r2SCAN+rVV10 predicts that rhombohedral FrBiS$_2$ (R$\bar{3}$m, No. 166) has an average QTAIM atomic volume of Fr of 39.0 Å³, an average QTAIM atomic volume of Bi of 22.6 Å³ and an average QTAIM atomic volume of S of 31.0 Å³. r2SCAN+rVV10 gives tetragonal MgCdZn$_2$Te$_4$ (I$\bar{4}$2m, No. 121) an average QTAIM atomic volume of Mg of 7.5 Å³, an average QTAIM atomic volume of Cd of 24.1 Å³, an average QTAIM atomic volume of Zn of 17.2 Å³ and an average QTAIM atomic volume of Te of 45.4 Å³. r2SCAN+rVV10 gives tetragonal Ag$_{15}$Nb$_2$V$_3$S$_{20}$ (P$\bar{4}$2m, No. 111) an average QTAIM atomic volume of Ag of 22.6 Å³, an average QTAIM atomic volume of Nb of 13.4 Å³, an average QTAIM atomic volume of V of 9.7 Å³ and an average QTAIM atomic volume of S of 30.2 Å³. DFT-r2SCAN predicts that trigonal NbW$_2$ (P$\bar{3}$m1, No. 164) has an average QTAIM atomic volume of Nb of 14.0 Å³ and an average QTAIM atomic volume of W of 17.7 Å³. r2SCAN+rVV10 predicts that rhombohedral Tl$_3$TaSeS$_3$ (R3m, No. 160) has an average QTAIM atomic volume of Tl of 29.7 Å³, an average QTAIM atomic volume of Ta of 14.8 Å³, an average QTAIM atomic volume of Se of 33.5 Å³ and an average QTAIM atomic volume of S of 30.6 Å³. DFT-r2SCAN gives orthorhombic ZrTi$_3$Ru$_4$ (Pmmm, No. 47) an average QTAIM atomic volume of Zr of 12.2 Å³, an average QTAIM atomic volume of Ti of 9.4 Å³ and an average QTAIM atomic volume of Ru of 20.2 Å³. DFT-r2SCAN gives monoclinic MgInSn$_4$ (C2/m, No. 12) an average QTAIM atomic volume of Mg of 8.5 Å³, an average QTAIM atomic volume of In of 27.3 Å³ and an average QTAIM atomic volume of Sn of 30.8 Å³. DFT-r2SCAN predicts that Rb4LiCu3F12 (I4/mmm) has an average QTAIM atomic volume of Rb of 21.4 Å³, an average QTAIM atomic volume of Li of 3.6 Å³, an average QTAIM atomic volume of Cu of 8.1 Å³ and an average QTAIM atomic volume of F of 13.3 Å³.